Simulation summary

With r2SCAN meta-GGA, we obtain for a titanium–oxygen defect pair (Ti_Hf–O_i) in polar orthorhombic hafnium oxide (Pca21) a binding energy (positive if they attract) (Ti_Hf(0) + O_i(0) → Ti_Hf–O_i(0)) of 0.36 eV, a binding energy (positive if they attract) (Ti_Hf(0) + O_i(-2) → Ti_Hf–O_i(-2)) of 0.19 eV, a binding energy (positive if they attract) (Ti_Hf(-1) + O_i(-2) → Ti_Hf–O_i(-3)) of -0.10 eV and a binding energy (positive if they attract) (Ti_Hf(-2) + O_i(-2) → Ti_Hf–O_i(-4)) of -0.37 eV.